First-principles data

Within r²SCAN+D3(BJ), Hf2SnS4TeSe (#8) (+1.12% shear strain between [100] and [010]) (remark: without LO-TO splitting) is found to have a highest zone-center phonon frequency of 319 cm-1.